First-principles data

MACE-MPA-0 (machine-learned potential) gives Se_O in RuO2 (P42/mnm) (1/16 substitution) a substitutional energy of 3.0 eV.
HSE06 predicts that Mo_Pd (site 3 of 3) in tetragonal PdS (1/16 substitution) has a substitutional energy of 1.2 eV.
r2SCAN predicts that La substituting for Ba in Ba2RuN2 (I4/mmm) (1 in 10) has a substitutional energy of -0.7 eV.
PBEsol gives Al_Ga in SrIn6Ga2 (P4/mmm) (1/8 substitution) a substitutional energy of 0.4 eV.